crystal; space group; system; functional; remark; CBM effective mass [m₀]
ZnMgSe₂; P3m1; -; DFT-PBE; -; 0.14
Al₃PAs₂; Imm2; -; DFT-PBE; doubtful; 0.33
Ca₂Sr₃O₅; C2/m; -; DFT (LDA); doubtful; 0.51
ZnBaOSe; Pm; -; PW91; -; 0.38
As₂Se₃; -; sheet; DFT-PBEsol; -; 0.90
SnGeSi₄O₁₂; C2; -; SCAN; -; 0.60
Cd₅SeTe₄; R3m; -; DFT-PBE; -; 0.05
Ge3SSeTe; P3m1; -; rev-vdW-DF2; -; 0.33
Sc₂YLaO₆; Cm; -; DFT (LDA); -; 1.36
Al4PSb2As; Cm; -; DFT-PBE; -; 0.36
MoW₃Se₄TeS₃; Pm; -; r2SCAN+rVV10; doubtful; 0.64
Zn₃CdMgS₅; R3m; -; revPBE+D3(BJ); -; 0.20